First-principles data

ωB97X-D3(BJ) run on saddle point for the gas-phase Ta(CH3)3Cl2 + HCOOH → Ta(HCOO)(CH3)2Cl2 + CH4 protonolysis reaction, on the singlet potential energy surface finished: interatomic distance R(H-C) of the incipient bond = 1.49 Å, forming-bond H-C Mayer BO = 0.35
harmonic transition-state theory on RPBE//rev-vdW-DF2 run on the reaction RuH2(PF3)4* → RuH(PF3)4* + H* on Al-terminated RuAl(100) precovered with 2.5 CH3 per nm², 1.61 nm² cell (remark: an adsorbed state may be short-lived; only an estimate, as no saddle converged; may be too fast, as any rise to the separated fragments isn't counted; the reactant is unbound in this method, so this means little) finished: log10 of the rate constant of the forward reaction in s⁻¹ at 200 °C = 7.1, log10 of the rate constant of the forward reaction in s⁻¹ at 300 °C = 8.0, log10 of the rate constant of the forward reaction in s⁻¹ at 400 °C = 8.7
r2SCAN on HSE06 geometries run on alpha-Al2O3 (R-3c), interstitial Ni, charge +3, spin 1/2, about Ci symmetry, nucleus: Ni with 6 O at 1.85 to 1.98 Å and 2 Al at 2.27 to 2.28 Å, part of the defect and with the most spin finished: spin-up minus spin-down electron count in the atom's Voronoi cell = 0.785 electrons
r2SCAN+rVV10 run on HBr adsorbed on a free monolayer of MoSe2, coverage 0.66 per nm², intact finished: Br-H(ads)···Se hydrogen bond length (shortest, H···Se) = 2.53 Å, largest Br-H bond length change, adsorbed minus free molecule = 0.013 Å
r2SCAN ΔSCF run on amorphous Ga-Zn mixed oxide with a molar Ga-to-Zn ratio of 1:2, Ga atom (neighbours O at 1.82, 1.89 and 1.90 Å; H at 1.56 Å; nearest metal Zn at 2.83 Å; 1.56 Å from the defect) at interstitial H (charge -1; as H on metal; nearest metals Ga at 1.6 Å, Ga at 2.4 Å, Zn at 3.0 Å, Zn at 3.2 Å and Zn at 3.3 Å) (remark: not checked against measurements; a learned potential made the glass; usually not the lowest form at this charge; includes a lasting rearrangement of the glass; without the cell's charged background, about 0.2 eV higher per unit of positive charge) finished: core-electron binding energy shift ΔCEBE of Ga 2p from the Ga mean in the defect-free film = -0.21 eV
r2SCAN on HSE06 geometries run on β-silicon nitride, Ir interstitial defect (Ir_i), charge 0, spin 1/2, about C1 symmetry, nucleus: Si with 4 N at 1.72 to 1.77 Å, 2.69 Å from the atom with the most spin (remark: the isotropic part lacks core polarization) finished: isotropic part of the ²⁹Si hyperfine tensor = 2.07 MHz, axial spin-dipolar term b of the ²⁹Si A-tensor (A∥ = a_iso + 2b) = -0.32 MHz
HISS + one-dimensional multiphonon theory with HSE06 coupling run on gallium(III) nitride, defect pair of a missing Ga atom and Ge incorporated on the Ga sublattice (V_Ga–Ge_Ga), net magnetization 2 μB (q = 0), 1 μB (q = -1) (remark: from an extrapolated curve; such values missed their lab check badly, and real capture can be far faster) finished: direct non-radiative multiphonon capture cross-section for electrons at 300 K, defect initially in charge state 0 = 2.4e-23 cm²
LAK on r2SCAN geometries run on Sn-substituted GaP (F-43m, 1.56% Sn occupancy on the Ga site, 3.9×10²⁰ cm⁻³), non-SOC calculation, ordered array of neutral impurities, host at its undoped r2SCAN lattice constants (remark: not checked against measurements; the sampled k-points may miss some valleys) finished: E_F relative to the CB edge = 0.130 eV
r2SCAN-D4//ωB97X-D3(BJ) run on homogeneous gas-phase protolytic reaction between Al(C2H5)(CH3O)2 and CH3OH producing Al(CH3O)3 and C2H6 finished: Δ_rH(298 K) = -139.7 kJ mol⁻¹
self-consistent HSE06 on r2SCAN+rVV10 geometries run on short-circuited metal-ferroelectric-metal stack of orthorhombic Pca2_1 ZrO2(001) with SrO-terminated SrVO3(001) on both sides, 8-cation-plane film, cubic perovskite SrVO3 lattice-matched to the film, atomically abrupt single-domain model, cubic fluorite (Fm-3m) reference for P (remark: not checked against measurements; the electrode is strained by up to 6.3%; sensitive to spin; a hybrid is unreliable in the metal) finished: out-of-plane electric field E_z inside the film (negative if antiparallel to P) = 4.2 MV/cm
RPBE on rescaled r2SCAN geometries run on Al3Ti (I4/mmm), free-standing 2.28 nm thick (112) film, D022 structure, 10 atomic layers, 300 K, current along [11-1] (remark: not checked against measurements; functionals differ widely on its moments) finished: Sharvin conductance per unit width with E_F shifted by -0.2 eV = 12.8 G₀/nm, Sharvin conductance per unit width with E_F shifted by -0.1 eV = 11.3 G₀/nm, Sharvin conductance per unit width with E_F shifted by +0.1 eV = 10.3 G₀/nm, Sharvin conductance per unit width with E_F shifted by +0.2 eV = 9.19 G₀/nm
HSE06 on r2SCAN geometries run on Be-substituted SiGe (F-43m, 3.12% Be occupancy on the Si site, 7.3×10²⁰ cm⁻³), ordered-alloy model without spin-orbit coupling, periodic arrangement of neutral dopant atoms, undoped bulk r2SCAN cell dimensions (remark: not checked against measurements) finished: dopant scattering strength for holes 0.34 eV from the band edge at scattering vector 0.57 Å⁻¹, as rms matrix element times cell volume = 96 eV Å³
HSE06 run on Si2N2O (Cmc21), Co on Si's site, charge -2, spin 3/2, about C1 symmetry, nucleus: Co with 1 O at 1.87 Å and 3 N at 1.95 to 1.96 Å, part of the defect and with the most spin (remark: transition-metal guests' couplings missed their lab check; the orbital term is left out, and may be large) finished: smallest-magnitude principal value of the ⁵⁹Co hyperfine tensor = -82.5 MHz, ⁵⁹Co HFC principal value A_ii of intermediate magnitude = -145 MHz, ⁵⁹Co A-tensor principal component (largest in magnitude) = -160 MHz, cobalt-59 Fermi contact coupling due to core polarisation = -219 MHz
r2SCAN-D4/SMD//B3LYP-D4 with no outer waters run on aqueous conversion of [Zr(C6H12NO3)(OH)(H2O)] (distorted octahedral, singlet, ligand bound by 3 alcohol O and 1 amine N) to [Zr(C6H12NO3)(OH)] (trigonal bipyramidal, singlet, ligand bound by 3 alcohol O and 1 amine N), balanced by liquid water; ligand, in any protonation state: triethanolamine (remark: not checked against measurements) finished: standard Gibbs energy change at 25 °C = -2.9 kJ mol⁻¹
HSE06 on r2SCAN geometries run on amorphous In-Ga oxide (In:Ga = 2:1), In atom (bonded to 6 O at 2.09 to 2.31 Å), defect-free, quenched sample 3 (remark: such values missed their lab check, which had only other elements; a learned potential made the glass) finished: C_Q(¹¹⁵In) = -129 MHz
LAK on r2SCAN geometries run on amorphous indium gallium zinc oxide with an atomic ratio of In:Ga:Zn = 1:4:1, O atom (bonded to 2 Ga and 1 Zn; 3.42 Å from the defect) at an O vacancy (charge +2; the missing O was bonded to 1 In, 2 Ga and 1 Zn; nearest metals Ga at 1.9 Å, Zn at 2.2 Å, In at 2.3 Å, Ga at 2.4 Å and Ga at 3.5 Å) (remark: such values missed their lab check; a learned potential made the glass; includes a lasting rearrangement of the glass) finished: C_Q (e²qQ/h) of ¹⁷O = 3.58 MHz
r2SCAN run on interstitial chlorine in amorphous In2O3, charge -1, as a chloride ion, with Cl bonded to In at 2.62 Å, In at 2.68 Å, In at 2.88 Å (remark: a learned potential made the glass; a lower form exists) finished: highest harmonic wavenumber of the defect with the host atoms frozen = 234 1/cm, Bader charge of that Cl = -0.69 e
r2SCAN run on amorphous In-Ga-Zn oxide (In:Ga:Zn = 1:2:1), O atom (neighbours Ga at 1.86 Å (which has 4 O), Ga at 1.88 Å (4 O), Zn at 1.90 Å (3 O); 2.85 Å from the defect) at an O vacancy (charge +2; the missing O was bonded to 1 In, 1 Ga and 2 Zn; nearest metals Ga at 2.5 Å, In at 2.6 Å, Zn at 2.6 Å, Zn at 3.4 Å and Ga at 3.5 Å) (remark: such values missed their lab check; a learned potential made the glass) finished: C_Q (e²qQ/h) of ¹⁷O = 6.62 MHz, EFG tensor asymmetry = 0.28
r2SCAN run on amorphous Ga-Zn mixed oxide with a molar Ga-to-Zn ratio of 2:1, O atom (bonded to 3 Ga; 2.43 Å from the defect) at an O vacancy holding two H (charge 0; as two H on metals; the missing O was bonded to 2 Ga and 1 Zn; nearest metals Ga at 1.7 Å, Zn at 1.8 Å, Ga at 2.1 Å, Ga at 3.0 Å and Ga at 3.3 Å) (remark: such values missed their lab check; a learned potential made the glass) finished: C_Q (e²qQ/h) of ¹⁷O = -3.03 MHz, EFG tensor asymmetry = 0.67
r2SCAN run on Al dangling bond backed by three N, with the Al replaced by Ge, near the Si3N4/polar Al0.25Ga0.75N interfaces, 0.7 Å deep in Al0.25Ga0.75N, measured from interface 1, its cation face (0001) adjoining Si3N4 (remark: one site in one model; the defect moves or rebonds away from this site; the same calculation in HSE06 missed its lab check) finished: ε(+2/+1) − E_VBM, Al0.25Ga0.75N = 0.56 eV
r2SCAN run on dinickel silicide (Pnma), Os incorporated on the Ni sublattice (Os_Ni), lowest-energy inequivalent site finished: partial charge on osmium from Bader analysis = -1.03 e, Os magnetic moment = 0 μ_B, relaxation volume = 5.0 Å3, nearest Os–Si separation = 2.38 Å, nearest Os–Ni separation = 2.60 Å
r2SCAN with HSE06 band edges + a polaron self-interaction correction run on ZnMgO2 (Pmc2_1), F interstitial defect (F_i), chemically ordered alloy (remark: a lower state may be missing; a charge may not be stable; the host's gap may be too narrow; the carriers probably lie mostly on the host's atoms) finished: acceptor ionization energy (-1/0) = 1.70 eV, E_CBM - E(-1/0) = 2.17 eV
rev-vdW-DF2 run on Co(iPr-dad)2 adsorbed on Si-terminated CoSi2(111) precovered with 6.1 Co per nm², 1.49 nm² cell, iPr-dad: 1,4-diisopropyl-1,4-diazabutadiene finished: net Bader charge of the adsorbate = -0.64 e, Δφ on adsorption = -1.39 eV, highest harmonic vibrational frequency of the adsorbate = 3061 1/cm
HSE06 ΔSCF on r2SCAN geometries run on amorphous In-Zn mixed oxide with a molar In-to-Zn ratio of 5:1, O atom (neighbours In at 2.08 Å (which has 5 O), In at 2.14 Å (5 O), In at 2.20 Å (6 O), Zn at 2.28 Å (5 O); 3.66 Å from the defect) at an O vacancy holding two H (charge 0; as two H on metals; the missing O was bonded to 3 In; nearest metals In at 1.8 Å, In at 2.2 Å, In at 2.3 Å, In at 3.1 Å and In at 3.3 Å) (remark: not checked against measurements; a learned potential made the glass; includes a lasting rearrangement of the glass) finished: core-electron binding energy shift ΔCEBE of O 1s from the O mean in the defect-free film = -0.31 eV